{"formula": "ordered Cd₀.₅Hg₀.₅S₀.₅Se₀.₅ (112̄0)", "sg": "P3m1", "case": "8.6 Å film", "xc": "vdW-DF-cx", "theoretical Eg [eV]": 1.4}
{"formula": "intermetallic Au₄Ag", "sg": "Immm", "xc": "DFT (PBE)", "theoretical Eg [eV]": 0.0}
{"formula": "MgCd2ZnTe4", "sg": "I-4", "xc": "HSE06@PBE", "theoretical Eg [eV]": 2.1}
{"formula": "ordered W₀.₅Mo₀.₅S₁.₅Se₀.₅", "sg": "Pm", "xc": "HSE06 hybrid DFT", "theoretical Eg [eV]": 1.3}
{"formula": "SbGaSe₂Te", "sg": "R3m", "case": "two-dimensional structure, 1 layer", "xc": "DFT (PBE)", "remark": "doubtful: the gap is so narrow that the bands may be crossed or inverted", "theoretical Eg [eV]": 0.1}
{"formula": "GeSiO4", "sg": "P-421m", "case": "(001) surface, 16.7 Å film", "xc": "HSE06@PBE", "theoretical Eg [eV]": 2.8}
{"formula": "ordered Si₀.₃₇₅Ge₀.₆₂₅", "sg": "Cm", "xc": "PW91", "theoretical Eg [eV]": 0.4}
{"formula": "Y4CaCdSe8", "sg": "F-43m", "xc": "r2SCAN meta-GGA", "theoretical Eg [eV]": 1.8}